4H-silicon carbide in P63mc, No. 186, substitutional Fe on the Si site (FeSi), 4H polytype, charge +2, spin 1, on the hexagonal site of Si, about C3v symmetry, nucleus: Si with 4 C at 1.87 to 1.92 Å, 3.11 Å from the atom with the most spin, mean of 9 alike | HSE06 (remark: may be spin-contaminated; the isotropic part lacks core polarization) | isotropic ²⁹Si hyperfine coupling a -13.8 MHz | axial ²⁹Si hyperfine coupling b (A∥ = a + 2b) -1.19 MHz
diamond cubic silicon, Cu on a lattice site (CuSi), charge 0, spin 1/2, about Cs symmetry, nucleus: Si with 4 Si at 2.36 to 2.37 Å, 4.46 Å from the atom with the most spin, mean of 2 alike | DD-PBE0 on HSE06 geometries (remark: not the lowest state that a search found; not HSE06's ground state; may be spin-contaminated; sensitive to the k-mesh; rough, as it's sensitive to the k-mesh; the isotropic part lacks core polarization) | isotropic ²⁹Si hyperfine coupling a -9.48 MHz | axial ²⁹Si hyperfine coupling b (A∥ = a + 2b) -2.98 MHz
β-silicon nitride, Si-on-N antisite (SiN), charge +2, spin 1/2, on the N site with 3 Si at a mean 1.73 Å, about C1 symmetry, nucleus: Si with 3 N at 1.68 to 1.70 Å and 1 Si at 2.33 Å, 2.33 Å from the atom with the most spin | DD-PBE0 on HSE06 geometries (remark: the isotropic part lacks core polarization) | isotropic ²⁹Si hyperfine coupling a -69.1 MHz | axial ²⁹Si hyperfine coupling b (A∥ = a + 2b) -19.5 MHz
alpha-quartz SiO2 in P3221, C on O's site, charge +1, spin 1/2, about C1 symmetry, nucleus: Si with 3 O at 1.61 to 1.64 Å and 1 C at 1.85 Å, 1.85 Å from the atom with the most spin | HSE06 (remark: this charge is never the stable one; the isotropic part lacks core polarization) | isotropic ²⁹Si hyperfine coupling a 33.5 MHz | axial ²⁹Si hyperfine coupling b (A∥ = a + 2b) -2.74 MHz